First-principles data

r²SCAN+U run on Fe2(SeO3)3 (P63/m), at 300 K finished: 50% quantile of the κL-weighted phonon frequency distribution for a 100 nm grain size = 50 cm^-1, 90% quantile of the κL-weighted phonon frequency distribution for a 100 nm grain size = 143 cm^-1
r²SCAN+U run on ScMoO₄ (Pbcn, orthorhombic), at 600 K finished: 50% quantile of the κL-weighted phonon frequency distribution for a 100 nm grain size = 93 cm^-1, 90% quantile of the κL-weighted phonon frequency distribution for a 100 nm grain size = 247 cm^-1
r²SCAN+rVV10 run on NaSnP (P6₃mc, hexagonal), at 300 K finished: 50% quantile of the κL-weighted phonon frequency distribution for a 100 nm grain size = 65 cm^-1, 90% quantile of the κL-weighted phonon frequency distribution for a 100 nm grain size = 91 cm^-1
r²SCAN run on Na₂ReO₃ (P6₃/mcm, hexagonal), at 600 K finished: 50% quantile of the κL-weighted phonon frequency distribution for a 100 nm grain size = 56 cm^-1, 90% quantile of the κL-weighted phonon frequency distribution for a 100 nm grain size = 759 cm^-1
r²SCAN run on Ba₂RhNbO₆ (Fm3̄m, cubic), at 300 K finished: 50% quantile of the κL-weighted phonon frequency distribution for a 100 nm grain size = 128 cm^-1, 90% quantile of the κL-weighted phonon frequency distribution for a 100 nm grain size = 316 cm^-1
r²SCAN run on K3Lu(PO4)2 (P21/m), at 300 K finished: 50% quantile of the κL-weighted phonon frequency distribution for a 100 nm grain size = 48 cm^-1, 90% quantile of the κL-weighted phonon frequency distribution for a 100 nm grain size = 258 cm^-1
r²SCAN run on Sr₁₀MgRu₄O₂₀ (I4/m, tetragonal), at 300 K finished: 50% quantile of the κL-weighted phonon frequency distribution for a 100 nm grain size = 70 cm^-1, 90% quantile of the κL-weighted phonon frequency distribution for a 100 nm grain size = 305 cm^-1
r²SCAN run on Na2GeTeO6 (P-31c), at 600 K finished: 50% quantile of the κL-weighted phonon frequency distribution for a 100 nm grain size = 90 cm^-1, 90% quantile of the κL-weighted phonon frequency distribution for a 100 nm grain size = 285 cm^-1